compound	symmetry	case	functional	remark	result
Mn3Fe8Si5	Pm-3m	-	HSE06 hybrid DFT	-	formation energy from the elements 0.22 eV per atom
ScInCrF6	C2	(100) surface, 5.8 Å film	DFT (PBEsol)	-	highest spin moment of any atom 3.146 μB
Ba2ThAg2Se5	C2/m, #12	-	r2SCAN meta-GGA	-	calculated widest DOS gap near the Fermi level EF 1.397 eV; calculated energy separation between the highest filled and lowest empty states 1.397 eV
Au2CuAg3In8	P1, #1	-	HSE06 hybrid DFT	doubtful: it includes the strain energy of another functional's geometry	formation energy from the elements -0.10 eV per atom
YbPdPt4	Cmmm, #65	-	SevenNet-0 (machine-learned potential)	-	cell volume per atom 18.3 Å³ per atom
MoRh4	I4/mmm, #139	-	PET-OMat-S (machine-learned potential)	-	cell volume per atom 14.4 Å³ per atom
Au5Ag	Amm2, #38	B_i×, 36-site supercell	r2SCAN+SOC	-	near-Fermi-level density of states (DOS, window half-width ≈ 0.4 eV) 0.283 states/eV per atom
Ir4Co2Ru3	Immm	-	r2SCAN meta-GGA	doubtful: it includes the strain energy of another functional's geometry	ΔE_mix vs. I4/mmm Ir4Co5 and I4/mmm Ir4Ru5 83.63 meV per atom
ordered Ge0.875Si0.125	Pm, #6	Ge_i×, 64-atom supercell, Ge-rich conditions	SOGGA	doubtful: it includes the strain energy of another functional's geometry	formation energy 2.38 eV
MoPt3Cu2	P4/mmm, #123	-	HSE06 hybrid DFT	-	near-Fermi-level density of states (DOS, window half-width ≈ 0.2 eV) 0.441 states/eV per atom
Cu11Al	P-62m, #189	Au_Cu (site 4 of 4), 1 in every 33 substituted	HISS	doubtful	near-Fermi-level density of states (DOS, window half-width ≈ 0.4 eV) 0.174 states/eV per atom
Y4HfN5	I4/m, #87	(110) slab, film thickness 5.3 Å	HSE06 hybrid DFT	-	near-Fermi-level density of states (DOS, window half-width ≈ 0.2 eV) 0.230 states/eV per atom
La6SiP2S3	C2/m, #12	v_La× (next to 2 P, 3 S and 1 Si), 36-site supercell	DFT (PBEsol)	doubtful: it relaxed to a cell whose proportions differ from the given one's by over 8%	near-Fermi-level density of states (DOS, window half-width ≈ 0.4 eV) 0.314 states/eV per atom
CaNiIn2	-	(001) film, slab thickness of about 8 Å	r2SCAN meta-GGA	-	calculated VBM–CBM gap 0.00 eV
Nb4NiAs	P4/mcc, #124	v_As×, 24-site supercell	r2SCAN+rVV10	-	near-Fermi-level density of states (DOS, window half-width ≈ 0.4 eV) 0.957 states/eV per atom
LaNiO2	P4/mmm	K substituting for La, 1 in 8	HSE06 hybrid DFT	-	net μ_spin per cell 5.929 μB; highest spin moment of any atom 0.829 μB